DFT (PBEsol) gives HfGaS2 [R-3m] a compression modulus of 43 GPa.
SevenNet-0+D3(BJ) (machine-learned potential) gives Hf3O8Zr [P-1] a compression modulus of 193 GPa.
HSE06 hybrid DFT gives Ru4Pd5 [I4/mmm] a compression modulus of 237 GPa.
PET-OMAD-S (machine-learned potential) predicts that AsIn8P3Sb4 [C2] has a compression modulus of 50 GPa.
r2SCAN meta-GGA predicts that BeCu3S4 [P-43m] has a compression modulus of 93 GPa.
SevenNet-l3i5 (machine-learned potential) gives C3Hf4 [R-3m] a compression modulus of 209 GPa.
PET-OMat-S (machine-learned potential) predicts that BaCl5ILiY [P1] has a compression modulus of 21 GPa.
SevenNet-l3i5 (machine-learned potential) gives AgCu3 [Pmm2] a compression modulus of 125 GPa.
r2SCAN meta-GGA gives GeO8Rb2Se2 [R-3m] a compression modulus of 47 GPa.
SevenNet-0 (machine-learned potential) predicts that FeIr2Mo [Pmmm] (at the lattice parameters of CrFeIr2) has a compression modulus of 352 GPa.
SG4 predicts that As2CsHg4Rb [Pmm2] has a compression modulus of 19 GPa.
r2SCAN meta-GGA gives Al2AsBN2 [P3m1] a compression modulus of 175 GPa.
r2SCAN meta-GGA predicts that FeInRuV [F-43m] (remark: doubtful: a missing or small moment may come from starting with too little spin, or none) has a compression modulus of 219 GPa.
DFT (PBEsol) predicts that Co2HfIr2Pb2Zr [P-4m2] has a compression modulus of 174 GPa.
SevenNet-0 (machine-learned potential) gives Cu3MoS4 [Imm2] a compression modulus of 32 GPa.
r2SCAN meta-GGA predicts that CoFeIn [I4mm] has a compression modulus of 125 GPa.
DFT (PBEsol) predicts that Cu2HgSiS3Se [Cm] has a compression modulus of 80 GPa.
PET-OMat-S (machine-learned potential) gives GeNiSiY [Cmcm] a compression modulus of 108 GPa.
PET-OMAD-S (machine-learned potential) gives BeHgSe4Si [I-4] a compression modulus of 44 GPa.
PET-OMat-S (machine-learned potential) predicts that AsBr2SbSr4 [P2_1/m] has a compression modulus of 22 GPa.
MACE-MPA-0 (machine-learned potential) gives Ag2Co3Ta2 [R3m] a compression modulus of 124 GPa.
PET-MAD-S 1.6 (machine-learned potential) predicts that AlGeSb [P-3m1] has a compression modulus of 54 GPa.
PET-OMat-S (machine-learned potential) predicts that NbPd3Zn2 [P4/mmm] has a compression modulus of 154 GPa.
HSE06 hybrid DFT gives CoRuSi2Zr2 [C2/m] a compression modulus of 196 GPa.
MEAM (force field) predicts that CrFeNi6 [P4/mmm] has a compression modulus of 185 GPa.
DFT (PBEsol) predicts that BiCs2Na [P6_3/mmc] has a compression modulus of 11 GPa.
DFT (PBEsol) predicts that GeSiO4 [Cmmm] (on the lattice of SnSiO4) has a compression modulus of 114 GPa.
SevenNet-l3i5 (machine-learned potential) gives C8CrSi4Zr3 [P1] a compression modulus of 181 GPa.
DFT (PBEsol) predicts that MoC (molybdenum monocarbide) [P6_3/mmc] has a compression modulus of 366 GPa.
optPBE-vdW gives TiIrCuIn [F-43m] (on the lattice of ZrIrCuIn) a compression modulus of 100 GPa.
PET-OMAD-S+D3(BJ) (machine-learned potential) predicts that HgMg2S2Se [R3m] has a compression modulus of 57 GPa.
MACE-MPA-0 (machine-learned potential) predicts that CuIn3Nd [I4mm] has a compression modulus of 66 GPa.